First-principles data

r²SCAN-L gives tetragonal Mg₂SnSiN₄ [I4̄2m] a CBM effective mass of 0.25 m₀.
rSCAN predicts that cubic Nb₃Ru [Fm3̄m] (remark: doubtful: it includes the strain energy of another functional's geometry) has a total energy with respect to the P4/mmm structure of 12.13 meV per atom.
r²SCAN+rVV10 gives orthorhombic Hg₂Zn₃S₄Se [Imm2] (on the lattice of Cd2Zn3S4Se) a theoretical band gap of 0.92 eV.
DFT-PBEsol predicts that triclinic Al₄Se₅S [P1] has a hole effective mass mh* harmonically averaged over directions of 1.069 m₀, a G_Hill of 21.80 GPa, a Young's modulus (Voigt–Reuss–Hill average) of 53.48 GPa, a Γ-point frequency of the computational cell's topmost phonon branch of 421.8 cm-1, a ΔE_mix vs. Cc Al₂Se₃ and Cc Al₂S₃ of 3.936 meV per atom and a Poisson's ratio νH in the Hill approximation of 0.226.